Calculated properties

[DFT (r2SCAN)] Bi-substituted 4H-SiC (P63mc, 6.25% of C atoms replaced, dopant density 3.0×10²¹ cm⁻³), neutral dopant in a periodic supercell, hexagonal site with 4 Si neighbors, undoped r2SCAN lattice parameters, 3m site symmetry, without SOC (remark: not checked against measurements; another form is close in energy, and other methods may prefer it; the valence band edge is ill-defined): computed mean energy of the majority-spin Bi p level in the gap (above the valence band edge) = 0.21 eV, computed bottom of the majority-spin Bi p level in the gap (above the valence band edge) = -0.070 eV, computed top of the majority-spin Bi p level in the gap (above the valence band edge) = 0.50 eV, electron filling of the majority-spin bismuth p level in the bandgap = 100 %, share on Bi of the majority-spin Bi p level in the gap = 33 %